When a 3-atom Ir cluster on α-cristobalite SiO2(101) with 4.9 Si-CH3 per nm² (lowest form found, unreacted with the surface) is calculated with rev-vdW-DF2 (remark: the same calculation in r2SCAN+rVV10 missed its lab check; rests on an intact structure that is metastable against reacting with the surface), the E_b/n relative to isolated adatoms (positive = attractive) is 3.12 eV, the binding energy of one atom to the rest of the adsorbed cluster, relative to an isolated adatom (positive if bound) is 4.50 eV, the E_f/atom, referenced to the bulk metal is 4.13 eV and the per-atom atomisation energy of the adsorbed cluster into gas-phase atoms, leaving the clean slab is 3.58 eV.
We ran r2SCAN+rVV10 on the Cu_n cluster (n = 2) on Si(100)-(2×1) precovered with one NH2 + H pair per dimer, all NH2 on a single side of the dimer row (most stable configuration found, no reaction with the surface) (remark: this method missed its lab check; an atom lies within the surface; may include a change of the surface itself; includes the cost of raising sunken adatoms to the surface; a much lower form may have been missed; rests on an intact structure that is metastable against reacting with the surface) and found that its E_b/n relative to isolated adatoms (positive = attractive) is 0.40 eV and its binding energy of one atom to the rest of the adsorbed cluster, relative to an isolated adatom (positive if bound) is 0.79 eV.